Calculated properties

Calculations on the removal of one surface atom as SiBr2(g) on originally adsorbate-free Si(100) with buckled dimer rows in p(2×2) order, with 6.8 HBr nm⁻² added by adsorption (1.18 nm^2 surface supercell) with r2SCAN+rVV10 (remark: not checked against measurements; a rebuilt layer, which a real surface needn't reach; an upper bound) yield an E_rem, lowest value among the sites found, any ligands sourced from the surface of 1.86 eV.